Ba3As2 in I-42d by r2SCAN+rVV10 → average QTAIM atomic volume of Ba 31.4 Å^3, average QTAIM atomic volume of As 45.4 Å^3
FeHo₇I₁₂ in R3̄ by r2SCAN+rVV10 → average QTAIM atomic volume of Ho 18.2 Å^3, average QTAIM atomic volume of Fe 29.3 Å^3, average QTAIM atomic volume of I 46.1 Å^3
Fe₂(C₂O₄)(HPO₄)₂·4H₂O in P2₁/c by r2SCAN+U+rVV10 → average QTAIM atomic volume of Fe 7.6 Å^3, average QTAIM atomic volume of H 1.7 Å^3, average QTAIM atomic volume of C 4.6 Å^3, average QTAIM atomic volume of P 2.8 Å^3, average QTAIM atomic volume of O 15.8 Å^3
Si₆Sr₅ in Cmmm by DFT (r2SCAN) → average QTAIM atomic volume of Sr 21.0 Å^3, average QTAIM atomic volume of Si 30.7 Å^3
Ca₂CdF₈Sr in Pmmm by DFT (r2SCAN) → average QTAIM atomic volume of Sr 15.6 Å^3, average QTAIM atomic volume of Ca 11.5 Å^3, average QTAIM atomic volume of Cd 13.9 Å^3, average QTAIM atomic volume of F 14.4 Å^3
MgRu₂W in Fm3̄m by DFT (r2SCAN) → average QTAIM atomic volume of Mg 4.7 Å^3, average QTAIM atomic volume of W 15.4 Å^3, average QTAIM atomic volume of Ru 18.9 Å^3
BiCa₈Sn₂ in C2/m by DFT (r2SCAN) → average QTAIM atomic volume of Ca 23.4 Å^3, average QTAIM atomic volume of Sn 64.7 Å^3, average QTAIM atomic volume of Bi 66.5 Å^3
MnScTe₃Tl in Cmcm by r2SCAN+rVV10 → average QTAIM atomic volume of Tl 30.5 Å^3, average QTAIM atomic volume of Mn 14.9 Å^3, average QTAIM atomic volume of Sc 12.0 Å^3, average QTAIM atomic volume of Te 40.3 Å^3
Ag₂GeMnS₄ in Pna2₁ by DFT (r2SCAN) → average QTAIM atomic volume of Ag 21.9 Å^3, average QTAIM atomic volume of Mn 14.2 Å^3, average QTAIM atomic volume of Ge 13.0 Å^3, average QTAIM atomic volume of S 26.5 Å^3
Ir₂MgZr in Fm3̄m by DFT (r2SCAN) → average QTAIM atomic volume of Mg 5.0 Å^3, average QTAIM atomic volume of Zr 11.8 Å^3, average QTAIM atomic volume of Ir 24.1 Å^3
CIn₂PZr₄ in P3̄m1 by DFT (r2SCAN) → average QTAIM atomic volume of Zr 15.4 Å^3, average QTAIM atomic volume of In 30.1 Å^3, average QTAIM atomic volume of C 16.0 Å^3, average QTAIM atomic volume of P 21.1 Å^3
Co₅Fe in P6̄2m by DFT (r2SCAN) → average QTAIM atomic volume of Fe 10.5 Å^3, average QTAIM atomic volume of Co 10.9 Å^3